{"formula": "triclinic C8H18BrNO2SZn", "sg": "P-1", "xc": "r2SCAN+rVV10", "abs(C_Q) for Zn [MHz]": 24.1, "max. NQR freq. (Zn) [MHz]": 6.92, "V_zz(S) [×10²¹ V/m²]": -21.0, "sulfur electric field gradient (EFG) asymmetry parameter": 0.44, "abs(C_Q) for S [MHz]": 35.3, "max. NQR freq. (S) [MHz]": 18.2}
{"formula": "tetragonal CsAuCl3 perovskite", "sg": "I4/mmm", "xc": "DFT-r2SCAN", "band gap E_g neglecting spin-orbit coupling (r2SCAN) [eV]": 0.56}